{"formula": "α-cristobalite SiO₂(101) slab with single (Q3) silanols at a coverage of 4.9 nm⁻²", "case": "C atom (in a molecule with no bond to the surface; bonded to 2 H, N and C; one of 8 alike) of intact adsorbed Hf(NEt2)4, θ = 0.61 nm⁻²", "xc": "HSE06 ΔSCF on r2SCAN+rVV10 geometries", "remark": "not checked against measurements; at best metastable, as a reacted form is lower", "core-level C 1s binding-energy shift (relative to C bonded to 2 H, N and C in gaseous Hf(NEt2)4, a mean over 8 such atoms) [eV]": 0.34}